Computed values

monoclinic hafnium dioxide in P2_1/c, #14, Os_{Hf}, charge -3, spin 1/2, about C1 symmetry, nucleus: O with 1 Os at 2.01 Å and 3 Hf at 2.07 to 2.22 Å, 2.01 Å from the atom with the most spin
functional: r2SCAN on HSE06 geometries
remark: this charge is never the stable one
spin-up minus spin-down electron count in the atom's Voronoi cell: 0.061 electrons